Calculated properties

Hg2LaMg (Fm-3m, No. 225) (+2% [110] uniaxial strain, lateral dimensions fixed) was studied in PET-OMat-S (machine-learned potential), where its E_strain equals 2.084 meV per atom and its uniaxial stress σ (positive in tension) equals 1.274 GPa.

Within PBEsol, Li2NbO6Ta (R-3, No. 148) (-3% (0001) biaxial strain) is found to have an E_strain of 16.14 meV per atom and a direction-averaged in-plane stress σ_ip (positive for tension) of -8.000 GPa.

Cd2S2SeZn (Imm2, No. 44) (uniaxial [010] strain of -3.6%) was studied in PBEsol, where its E_strain equals 6.259 meV per atom and its uniaxial stress σ (positive in tension) equals -2.228 GPa.

A sheet of WSSe (-1.6% biaxial strain in its plane) was studied in GFN1-xTB (tight binding), where its E_strain equals 6.567 meV per atom and its mean in-plane stress (σ_xx + σ_yy)/2 (negative in compression) equals -2.232 N/m.

Within PBE, K2PtC2 (P-3m1) (+1% biaxial strain in the (0001) plane) is found to have an E_strain of 0.045 meV per atom and a direction-averaged in-plane stress σ_ip (positive for tension) of 0.524 GPa.

Within rev-vdW-DF2, AlGa2N3 (Imm2, No. 44) (+1.5% biaxial (001) strain at constant perpendicular cell length) is found to have an E_strain of 5.919 meV per atom and a direction-averaged in-plane stress σ_ip (positive for tension) of 5.818 GPa.

Within PBEsol, AsGaInSb (P3m1, No. 156) (+1.5% [0001]/[1-100] shear strain) is found to have an E_strain of 0.438 meV per atom and a shear stress σ_s of 0.331 GPa.

Within PET-MAD-S 1.6+D3(BJ) (machine-learned potential), InN2Sc (C2/m, No. 12) (+3% biaxial (001) strain at constant perpendicular cell length) is found to have an E_strain of 28.99 meV per atom and a direction-averaged in-plane stress σ_ip (positive for tension) of 12.16 GPa.

Within EAM (force field), Ag2CuMo2 (I4mm, No. 107) (+4.5% [100]/[001] shear strain) is found to have an E_strain of 6.290 meV per atom and a shear stress σ_s of 2.710 GPa.

Within PBE, hexagonal CdSe (uniaxial [11-20] strain of +3%) is found to have an E_strain of 3.246 meV per atom and a uniaxial stress σ (positive in tension) of 1.207 GPa.

Ba2CuCrF8 (Fmmm) (-0.75% biaxial strain in the (100) plane) was studied in PET-OMat-S (machine-learned potential), where its E_strain equals 0.586 meV per atom and its direction-averaged in-plane stress σ_ip (positive for tension) equals -0.707 GPa.

CdHg5S6 (Pm) (-0.75% biaxial strain in the (001) plane) was studied in PET-OMat-S (machine-learned potential), where its E_strain equals 0.802 meV per atom and its direction-averaged in-plane stress σ_ip (positive for tension) equals -0.667 GPa.

Within PBE, B4Fe2Mo (Immm, No. 71) (+2.25% biaxial (100) strain at constant perpendicular cell length) (remark: doubtful) is found to have an E_strain of 17.91 meV per atom.

HfO4Ti (Pmn21, No. 31) (uniaxial [010] strain of +1.5%) was studied in PBEsol, where its E_strain equals 0.795 meV per atom and its uniaxial stress σ (positive in tension) equals 0.990 GPa.

SnGe2Se3 (P-3m1) (+2% biaxial strain in the (0001) plane) was studied in AM05, where its E_strain equals 5.463 meV per atom and its direction-averaged in-plane stress σ_ip (positive for tension) equals 1.882 GPa.

CuPt-ordered AlAs2Ga (uniaxial [0001] strain of +3%) was studied in GFN1-xTB (tight binding), where its E_strain equals 5.903 meV per atom and its uniaxial stress σ (positive in tension) equals 2.742 GPa.